monoclinic TaW3S5Te3 (Pm, #6) was studied in r²SCAN+D3(BJ), where its unit-cell edge length a equals 5.746 Å, its b lattice parameter equals 3.303 Å, its c-axis lattice parameter equals 13.30 Å, its crystal density equals 8.397 g/cm³, its avg. NN distance r_NN equals 2.493 Å and its lattice parameter β (conventional cell) equals 92.64 °.

Within r²SCAN, cubic La3Au3Sb4 (I-43d, #220) is found to have a unit-cell edge length a of 10.21 Å, a crystal density of 9.341 g/cm³ and an avg. NN distance r_NN of 2.936 Å.

Within PET-MAD-S 1.6 (machine-learned potential), rhombohedral Mg2Zn3SSe4 (R3m, #160) is found to have a C44 of 19.35 GPa, a ν (Hill average) of 0.312, a polycrystalline longitudinal sound velocity of 4.582 km/s, a transverse acoustic velocity v_T in polycrystalline form of 2.396 km/s and a θ_D from elastic constants of 278.9 K.

Within HSE, monoclinic Na4K2I5Cl (C2/m, #12) (+1.2% shear strain between [010] and [001]) is found to have an electron effective mass m* of 0.32 mₑ.

Within GGA-PBEsol, orthorhombic CuNiO2 (Pmmm, #47) is found to have a volume of 10.1 Å³/atom.

Within WC, Hf2Au4Cd3 (P-3m1) is found to have a density of states within about 0.2 eV of the Fermi energy of 0.419 states/eV per atom.

Within GGA-PBEsol, hexagonal Ti6Ge2Pt (P-62m, #189) (on the lattice of Ti6Ge2Si) is found to have a C33 of 163.1 GPa, a C44 of 89.61 GPa, a ν (Hill average) of 0.337, a polycrystalline longitudinal sound velocity of 5.724 km/s, a transverse acoustic velocity v_T in polycrystalline form of 2.841 km/s and a θ_D from elastic constants of 379.2 K.

Experiment gives unstrained NbSe2 (trigonal prismatic polymorph) a band gap of 0 eV (a metal, no gap). Within vdW-DF-cx, NbSe2 (P63/mmc) (-3% uniaxial strain along [1-100]) is found to have a calculated E_gap of 0.00 eV.

Within PBEsol+DMFT, orthorhombic FePdNi (Ama2, #40) is found to have a calculated E_gap of 0.00 eV.

orthorhombic Cu3In2 (Cmce, #64) was studied in BEEF-vdW (remark: doubtful: it includes the strain energy of another functional's geometry), where its total energy with respect to the P-3m1 structure equals -0.17 meV per atom.

Within HSE, orthorhombic BaLaNS (Pca21, #29) is found to have a calculated minimum direct band gap of 2.222 eV.

Within r²SCAN, orthorhombic HMnOI (Pmc21, #26) (-3% biaxial strain in the (010) plane, other dimensions held) is found to have an electron effective mass m* of 0.36 mₑ.